Simulation summary

YSc(BO3)2 (space group R-3) was studied in r²SCAN, where its mass density equals 3.83 g/cm3, its energy relative to the most stable decomposition products equals 11 meV atom⁻¹ and its cohesive energy per atom equals 7.07 eV/atom.
Within r²SCAN, BaMg(TeO3)2 (space group Pa-3) is found to have a mass density of 4.82 g/cm3, an energy relative to the most stable decomposition products of 148 meV atom⁻¹ and a cohesive energy per atom of 4.39 eV/atom.
Within r²SCAN, Au9Lu5Rh (space group I4mm) is found to have a mass density of 15.59 g/cm3, an energy relative to the most stable decomposition products of 33 meV atom⁻¹, a cohesive energy per atom of 4.73 eV/atom and a DOS at EF of 0.39 per eV per atom.
Pb3SeTe2 (space group P-3m1) was studied in r²SCAN+rVV10, where its mass density equals 8.18 g/cm3, its energy relative to the most stable decomposition products equals 7 meV atom⁻¹ and its cohesive energy per atom equals 3.38 eV/atom.
Within r²SCAN, Fe2NSiV3 (space group Fd-3m) is found to have a mass density of 6.66 g/cm3, an energy relative to the most stable decomposition products of 5 meV atom⁻¹, a cohesive energy per atom of 5.36 eV/atom and a DOS at EF of 0.50 per eV per atom.
Within r²SCAN+rVV10, S3Sb4Se3 (space group P21/m) is found to have a mass density of 5.16 g/cm3, an energy relative to the most stable decomposition products of 1 meV atom⁻¹ and a cohesive energy per atom of 3.15 eV/atom.
Within r²SCAN, C12LiNa (space group P6/mmm) is found to have a mass density of 2.21 g/cm3, an energy relative to the most stable decomposition products of 9 meV atom⁻¹, a cohesive energy per atom of 6.72 eV/atom and a DOS at EF of 0.17 per eV per atom.
LiIn3AlP3TeS (space group Imm2) was studied in r²SCAN+rVV10, where its mass density equals 4.22 g/cm3, its energy relative to the most stable decomposition products equals 51 meV atom⁻¹ and its cohesive energy per atom equals 3.59 eV/atom.